When LiAgMoO4 (#82) is calculated with GGA-PBEsol, the theoretical band gap is 2.72 eV.
When AuIn2 (I4/mcm) is calculated with GGA-PBEsol, the resistivity times mean free path, ρλ (along c) is 12.36 10⁻¹⁶ Ω m².
We ran MS1 on HfTa2Ru3 (#123) and found that its formation energy is -0.49 eV per atom.
We ran HSE on AgBiF4 (#141) and found that its formation energy is -2.00 eV per atom.
When HfZrGe (#129) is calculated with PET-OMAD-S (machine-learned potential), the volume is 19.3 Å³ per atom.
We ran r²SCAN+rVV10 on MgCu2VTe4 (#121) (in the unit cell of MgCu2SnTe4) and found that its density of states within about 0.2 eV of the Fermi level is 0.555 states/eV per atom, its spin polarisation near the Fermi level is 67.13 % and its largest spin moment on one atom is 1.871 μB.
When Ti3Si (#223) (in the unit cell of V3Si) is calculated with GGA-PBEsol, the density of states within about 0.2 eV of the Fermi level is 1.161 states/eV per atom.
We ran r²SCAN+SOC on ThSi2-type YSi2 (+3% (110) biaxial strain) and found that its theoretical band gap is 0.00 eV. Measurements on unstrained YSi2 (phase not stated) find a band gap of 0 eV (metallic, no gap).
We ran r²SCAN on InZnRhO4 (#74) and found that its electron effective mass is 0.51 electron masses.
We ran GGA-PBEsol on SrInP (P3m1) (on the lattice of SrInAs) (remark: without LO-TO splitting) and found that its highest zone-center phonon is 218 cm⁻¹.
When BaCa2SeO6 (#148) (+1% (0001) biaxial strain) is calculated with PET-OMat-S (machine-learned potential) (remark: without LO-TO splitting), the highest zone-center phonon is 622 cm⁻¹.
We ran HSE on MgZnSSe (#186) (at p = 1 GPa) and found that its theoretical band gap is 3.18 eV.
When tetragonal TmAgTe2 is calculated with HISS, the largest spin moment on one atom is 1.983 μB.
When Pt3AuZn2 (#123) is calculated with r²SCAN, the volume is 14.9 Å³ per atom.
We ran r²SCAN on ZrNiCuSi2 (I-4m2) (+1.2% uniaxial strain along [100]) and found that its volume is 13.9 Å³ per atom.
We ran r²SCAN on FrRbKNaOBr2 (#44) and found that its volume is 32.7 Å³ per atom.